First-principles data

Within r2SCAN+U, rhombohedral Ni16GaSn15O48 (R3) is found to have a mass per unit volume of 6.68 g/cm³, a formation energy with respect to competing phases of 64 meV per atom and a density of states at the Fermi level of 0.16 per eV per atom.
Within DFT-r2SCAN, Fe64Si63Sb (Pm-3m) (no spin) is found to have a mass per unit volume of 6.94 g/cm³, an atomization energy per atom of 4.89 eV/atom and a density of states at the Fermi level of 0.22 per eV per atom.
tetragonal NiRh3 (I4/mmm) was studied in DFT-PBEsol, where its mass per unit volume equals 11.91 g/cm³, its formation energy with respect to competing phases equals 29 meV per atom and its density of states at the Fermi level equals 1.58 per eV per atom.
Within DFT-r2SCAN, Ti2Nb3C5 (Immm) is found to have a mass per unit volume of 6.66 g/cm³, a formation energy with respect to competing phases of 1 meV per atom, an atomization energy per atom of 7.47 eV/atom and a density of states at the Fermi level of 0.32 per eV per atom.